DFT results

* As3In5S3 (Pmm2): r²SCAN, on the structure from HSEsol, of the electrons alone, at long wavelengths index of refraction computed with r²SCAN 2.815, birefringence Δn (r2SCAN) 0.191
* Sr3Al2As4 (Pnma): r²SCAN, on the structure from HSEsol, of the electrons alone, at long wavelengths index of refraction computed with r²SCAN 2.859, birefringence Δn (r2SCAN) 0.129
* MgCd4Te5 (I-4m2): r²SCAN, on the structure from HSEsol, of the electrons alone, at long wavelengths index of refraction computed with r²SCAN 2.611, birefringence Δn (r2SCAN) 0.020
* LiNbO3-type LiO3Ta: r²SCAN, on the structure from r²SCAN, of the electrons alone, at long wavelengths index of refraction computed with r²SCAN 2.149, birefringence Δn (r2SCAN) 0.006; vs expt.: refractive index = 2.18, size of the birefringence = 0.006 (single crystal, at 589 nm)